Compound; Symmetry; Case; measured; Functional; Remark; Result
NiAs-type BaO; P63/mmc; +2% biaxial strain in the (10-10) plane, other dimensions held; -; AM05; -; lowest Γ-point phonon frequency excluding acoustic modes (imaginary reported as negative) 74.79 cm-1
AlN; F-43m; +3.38% shear strain between [110] and [001]; -; r2SCAN; -; "ΔE vs. the undeformed cell 7.308 meV per atom; shearing stress 6.710 GPa"
LaSe2; P21/c; -; -; LDA; doubtful: the gap is so narrow that the bands may be crossed or inverted; calculated smallest valence-to-conduction band gap at the same k-point 0.431 eV
Nb2Pd; P4/nmm; -; -; PBEsol; -; bulk resistivity at room temperature 21.4 μΩ-cm
ordered ScSb0.2As0.8; Immm; -; -; LDA; -; V/N 20.1 Å³ per atom
ordered Ga0.5Al0.5N; Pmmn; sheared by +3% between the [010] and [001] axes; -; r2SCAN; -; "average nearest-neighbour interatomic distance 2.036 Å; d_min(Ga–first shell) 2.062 Å; maximum first-shell Ga–neighbour separation r_max 2.118 Å"
Cs2HgGeSe4; I-42m; under uniaxial strain of -2.4% in the [110] direction; -; r2SCAN; -; "lowest Γ-point phonon frequency excluding acoustic modes (imaginary reported as negative) 33.39 cm-1; orientationally averaged electronic relative permittivity εr,∞ 5.117; orientationally averaged refractive index in the long-wavelength limit 2.262"
ordered Cd0.5Mg0.5S0.75Te0.25; R3m; -; -; PET-OMAD-S+D3(BJ) (machine-learned potential); -; "shear modulus (VRH average) 14.96 GPa; VRH-averaged elastic modulus E 41.09 GPa; C11 76.97 GPa; C12 44.92 GPa; C13 38.86 GPa; C33 88.02 GPa"
Cu3Au-type PtCu3; -; -; -; PBEsol; -; V/N 12.3 Å³ per atom
aluminum orthoarsenate (AlAsO4); I41/amd; -; AlAsO4 (P3121): formation enthalpy = -1431.1 kJ/mol (298.15 K); r²SCAN+D3(BJ); -; formation energy from the elements -1.99 eV atom⁻¹
BaMgAu2; R-3m; -; -; PBEsol; -; formation energy from the elements -0.64 eV atom⁻¹
ordered HfTe0.5Se0.5; Pc; -; -; r2SCAN; -; "highest zone-center phonon frequency of the computed cell 219.3 cm-1; energy relative to the composition-weighted average of HfSe and HfTe in their I41md forms 62.50 meV per atom"
Ba2AuCuP2; P-6m2; -; -; r2SCAN; -; product of resistivity and electron mean free path along the c direction 195.4 10⁻¹⁶ Ω m²
K3VSe4; I-43m; -; -; r²SCAN+SOC; -; CBM effective mass 1.14 m_0
NaSmO2; I41/amd; -; -; r²SCAN+SOC; -; total magnetic moment per atom 1.25 μ_B/atom
Zn5Tl2S8; I-4m2; -; -; PBEsol; -; lowest Γ-point phonon frequency excluding acoustic modes (imaginary reported as negative) 38.90 cm-1